{"formula": "CaMg₃SiN₄", "sg": "I4₁/a", "xc": "r²SCANh", "calculated energy band gap [eV]": 3.79}
{"formula": "Zn₂GeSiAs₄", "sg": "I-4", "xc": "hybrid DFT (HSE06)", "static k value": 12.7}
{"formula": "Ti₈Nb", "sg": "I4/mmm", "xc": "r²SCAN+rVV10", "bulk modulus B_0 [GPa]": 120}
{"formula": "Cu3Ge", "sg": "Pm-3m", "xc": "DFT (r2SCAN)", "formation energy per atom [eV per atom]": 0.03}
{"formula": "rock-salt lanthanum monoxide", "sg": "Fm-3m", "xc": "DFT (r2SCAN)", "electrical resistivity due to phonon scattering at 300 K in the direction of highest conductivity (r²SCAN plus any spin-orbit coupling correction) [μΩ cm]": 32.23}
{"formula": "Y₂Fe₂Ni₁₅", "sg": "R-3m", "xc": "DFT (r2SCAN)", "D_calc [g/cm^3]": 8.25, "energy relative to the most stable decomposition products [meV/atom]": 40, "crystal binding energy relative to isolated atoms [eV per atom]": 4.79, "DOS(E_F) [per eV per atom]": 0.91}
{"formula": "NaLi3Sr2Cd12", "sg": "P-6m2", "case": "(10-13) surface", "xc": "DFT (r2SCAN)", "surface formation energy [J m-2]": 0.66}
{"formula": "Hg₂Ge₂AsP₃", "sg": "Cmm2", "xc": "HSE06+D3", "D_calc [g/cm^3]": 6.67, "energy relative to the most stable decomposition products [meV/atom]": 88}
{"formula": "γ-gallium", "sg": "Cmcm", "case": "(001) slab", "xc": "DFT (r2SCAN)", "surface formation energy [J m-2]": 0.53, "observed": "Ga (Cmce): mean surface energy 0.767 J/m² (283 to 293 K)"}
{"formula": "chalcopyrite copper aluminum diselenide", "xc": "DFT (r2SCAN)", "D_calc [g/cm^3]": 4.77, "energy relative to the most stable decomposition products [meV/atom]": -37, "crystal binding energy relative to isolated atoms [eV per atom]": 3.89, "observed": "density 4.7 g/cm³ (chalcopyrite)"}
{"formula": "In2GeTe", "sg": "I-42d", "xc": "r²SCAN+rVV10", "hardening of the highest Raman-active phonon for 1% linear compression [cm-1]": 9.08}
{"formula": "ordered SnTe₀.₂₅S₀.₇₅", "sg": "Pm", "case": "temperature: 600, bands: hse06, carriers: electrons, doping: 19", "xc": "strained cells' stresses (r²SCAN+rVV10)", "longitudinal modulus C_L as entered in AMSET [GPa]": 58}
{"formula": "K₃Ta₁₂O₃₁", "sg": "Pm", "xc": "DFT (r2SCAN)", "spectral width of the transparent region above the lowest plasmon frequency [eV]": 2.75, "spectral bandwidth of optical hyperbolicity [eV]": 0.51, "chroma √(a*² + b*²)": 3, "CIELAB L*": 46, "a*": 0.00, "CIE 1976 colour parameter b*": -3}
{"formula": "ReAl", "sg": "P4/nmm", "xc": "Ziman's formula (on r²SCAN's electron-phonon coupling, with PBEsol's spin-orbit correction)", "(1/ρ)(dρ/dT) of the phonon-limited resistivity at 300 K in r2SCAN with any SOC correction [% per K]": 0.379}
{"formula": "CaSnI4", "sg": "C2/m", "xc": "strained cells' levels (r²SCAN, without spin-orbit coupling)", "electron deformation potential [eV]": 1.9}
{"formula": "NiPdSi2", "sg": "Pmc21", "xc": "r²SCAN+rVV10", "calculated energy band gap [eV]": 0.00}